At the r²SCAN+rVV10//rev-vdW-DF2 level, Rh(cod)Cp adsorbed on Rh(211) precovered with 11.2 H per nm² (1.78 nm² cell, cod: 1,5-cyclooctadiene) (remark: the same calculation in rev-vdW-DF2 missed its lab check on clean surfaces; the slab's lower magnetic state isn't used) shows a formation energy (against Rh(cod)Cp(g)) of -3.03 eV and a change in adsorption energy from the clean surface (positive if weaker) of 0.74 eV.

According to optB88-vdW//rev-vdW-DF2, Ir(cyclo[CCHCHCHCH])(CO)2 on Ir(100) (remark: the same calculation in rev-vdW-DF2 missed its lab check; an adsorbate's ring lies on the surface, and has nearly left its metal) has a formation energy (against Ir(s), CH4(g), H2O(g) and H2(g)) of 5.65 eV.

At the HSE06 level, interstitial O near the interface of SiO2 on the polar faces of 4H-SiC (0.3 Å into the 4H-SiC from interface 1, the Si face, (0001), of 4H-SiC against SiO2, bonded to 1 C + 1 Si at charge 0, bonded to 4 Si at charge -2, Fermi level at the VBM of 4H-SiC, against O2 molecules) (remark: one site in one model; its depth differs with its charge; not checked against measurements) shows a formation energy (charge -1) of 5.38 eV and a formation energy (charge -2) of 6.43 eV.

At the rev-vdW-DF2 level, atomic O adsorbed on Ru(10-15) precovered with 1.2 dmpd per nm² (1.69 nm² cell, dmpd: 2,4-dimethylpentadienyl) (remark: this method missed its lab check on clean surfaces) shows a formation energy (against H2O(g) and H2(g)) of -0.79 eV.

At the r²SCAN+rVV10//rev-vdW-DF2 level, Zr(CH3)I3 adsorbed on Al-terminated D023-ZrAl3(110) (remark: the same calculation in rev-vdW-DF2 missed its lab check) shows a formation energy (against Zr(s), CH4(g), HI(g) and H2(g)) of -6.27 eV.